DFT results

Task: estimate the DFT (r2SCAN) result for La2YSn [P4/mmm].
Answer: length of lattice vector a 4.860 Å and cell length c 5.199 Å

Task: estimate the r²SCAN+SOC result for NbRuP [Pnma] (remark: doubtful: it includes the strain energy of another functional's geometry).
Answer: ΔEf -0.9 eV atom⁻¹

Task: estimate the r²SCAN+D4+SOC result for a neutral missing phosphorus atom (site 1 of 6) in ordered In0.375Al0.625P0.75Sb0.25 [Cm] (supercell size: 48 atoms, reference: pure elements) (remark: doubtful: it includes the strain energy of another functional's geometry).
Answer: defect formation energy 4.6 eV

Q: What does rev-vdW-DF2 give for an ordered YP0.8Sb0.2(11-20) slab [R-3m] (t_film = 8.0 Å) (remark: doubtful: it includes the strain energy of another functional's geometry)?
A: The surface energy σ is 1.5 J m-2.

Task: estimate the r²SCAN+D3(BJ) result for a neutral missing fluorine atom (next to 1 Li, 1 Na and 2 Y) in ordered Na0.5Li0.5YF4 [Cmcm] (24-atom supercell).
Answer: M_tot per cell 1 Bohr magnetons and maximum local spin moment 0.083 Bohr magnetons

Task: estimate the DFT (r2SCAN) result for an yttrium tantalate(100) slab [Pmn21] (t_film = 7.1 Å).
Answer: surface energy σ 0.9 J m-2

Task: estimate the DFT-PBEsol result for Hg6Cd2SeS3Te4 [Pm].
Answer: ΔE_mix vs. R3m Hg3CdSe2Te2 and R3m Hg3CdS2Te2 -2.395 meV atom⁻¹

Q: What does PBE0-1/3 give for a neutral Co vacancy in Ca2CoWO6 [P21/c] (40-atom cell)?
A: The M_tot per cell is 11 Bohr magnetons.

Task: estimate the DFT (r2SCAN) result for Ti2NbRh2Cu2Al [Pmm2].
Answer: mean atomic volume 15 Å3/atom

Q: What does hybrid DFT (HSE06) give for ordered Ba2Zn0.5Hg0.5O3 [Cc]?
A: The average distance from Zn to its 4 nearest neighbors is 2.010 Å and the average distance from Hg to its 4 nearest neighbors is 2.232 Å.

Q: What does hybrid DFT (HSE06) give for CuAgHgSiS4 [Pc]?
A: The ρ_calc is 5.227 g cm⁻³, the ⟨dNN⟩ is 2.261 Å, the length of lattice vector a is 6.456 Å, the b is 6.743 Å, the cell length c is 10.03 Å and the conventional unit cell angle β is 129.8 deg.

Q: What does r²SCAN+SOC give for Ti2Ni3Si4 [P-3m1]?
A: The mean density of states in a window of roughly ±0.4 eV centred on EF is 0.380 states/eV per atom.

Q: What does hybrid DFT (HSE06) give for Sr2CN2F2 [P-3m1]?
A: The mean atomic volume is 17 Å3/atom.

Q: What does hybrid DFT (HSE06) give for a Pd2Bi(010) slab [Cmc21] (t_film = 18.2 Å)?
A: The theoretical band gap is 0.0 eV.
As measured, bulk Pd2Bi (B8_1, P63/mmc) has a band gap of 0 eV (a metal, no gap).

Q: What does DFT (LDA) give for a SrRhGa(101) slab [P4/nmm] (t_film = 15.0 Å)?
A: The vacuum work function is 3.4 eV.

Q: What does DFT (r2SCAN) give for neutral antisite palladium on the hafnium sublattice in Hf2Pt9Pd [P4/mmm] (24-atom supercell)?
A: The mean outward relaxation of the nearest neighbours around the defect is 0.002 Å and the maximum change in position of a host atom is 0.078 Å.

Q: What does r²SCAN+rVV10 give for ordered Sn0.2Si0.8 [C2/c]?
A: The theoretical energy gap between occupied and unoccupied states is 0.179 eV.

Task: estimate the DFT-PBEsol result for the (010) surface of Sc5ZrN6 [C2/m] (9.5 Å film).
Answer: ⟨dNN⟩ 2.124 Å, distance between the top and bottom atomic planes of the slab 7.695 Å and closest atom–atom distance 2.089 Å

Task: estimate the MS0 result for a neutral missing arsenic atom in ordered In0.5Al0.5As0.5Sb0.5 [P-4m2] (supercell size: 32 atoms, reference: pure elements) (remark: doubtful: it includes the strain energy of another functional's geometry).
Answer: defect formation energy 3.1 eV

Q: What does DFT (r2SCAN) give for an YCu4As2(100) slab [P42/mnm] (t_film = 11.0 Å)?
A: The vacuum work function is 4.6 eV.

Q: What does SevenNet-l3i5 (machine-learned potential) give for ordered Mg0.25Cd0.5Zn0.25Se [P3m1]?
A: The compression modulus is 47 GPa.

Task: estimate the HSE12+SOC result for a CsPdBr3(010) slab [C2/m] (t_film = 10.7 Å).
Answer: theoretical band gap 3.3 eV

Q: What does PET-OMAD-S+D3(BJ) (machine-learned potential) give for Cu2HgGeTe4 [Pmn21]?
A: The ΔEf is 0.0 eV atom⁻¹.

Task: estimate the DFT (r2SCAN) result for an ordered Cd0.2Zn0.8Se0.2Te0.8(11-20) slab [R3m] (t_film = 8.6 Å).
Answer: surface energy σ 0.3 J m-2

Q: What does MACE-MPA-0+D3(BJ) (machine-learned potential) give for a neutral missing tellurium atom in ordered ZnSe0.75Te0.25 [Pmm2] (supercell size: 32 atoms, reference: pure elements)?
A: The defect formation energy is 2.0 eV.

Task: estimate the DFT (r2SCAN) result for zinc replacing aluminum (site 2 of 2) in ordered Ga0.25Al0.75N [P-4m2] (1/24 substitution).
Answer: length of lattice vector a 3.122 Å, cell length c 8.787 Å, average distance from the dopant site to its 4 nearest neighbors 2.008 Å and per-atom volume change ΔV/V0 0.450 %

Task: estimate the DFT (r2SCAN) result for Ni4PdAlGa2 [P4/mmm].
Answer: length of lattice vector a 3.805 Å, cell length c 6.651 Å, ρ_calc 8.754 g cm⁻³, ⟨dNN⟩ 2.491 Å, average distance from Al to its 12 nearest neighbors 2.532 Å and average distance from Ga to its 12 nearest neighbors 2.582 Å

Task: estimate the hybrid DFT (HSE06) result for ordered Hg0.4Zn0.6Se [Cm].
Answer: length of lattice vector a 7.199 Å, b 4.157 Å and cell length c 17.27 Å

Task: estimate the OFR2 result for Hf4MoPd [P4/mmm].
Answer: theoretical band gap 0.0 eV

Q: What does DFT-PBEsol give for ordered In0.875Ga0.125P0.5As0.5 [Pmm2]?
A: The theoretical energy gap between occupied and unoccupied states is 0.123 eV.

Task: estimate the optB88-vdW result for a two-dimensional (2D) nanosheet of Sn4PtS8Se2 [Cm] (1 monolayer).
Answer: cleavage energy Ecl 0.4 J m-2

Task: estimate the HISS result for indium replacing aluminum (next to 10 Al and 3 Co) in Co2Al5 [P63/mmc] (1/20 substitution).
Answer: mean density of states in a window of roughly ±0.4 eV centred on EF 0.133 states/eV per atom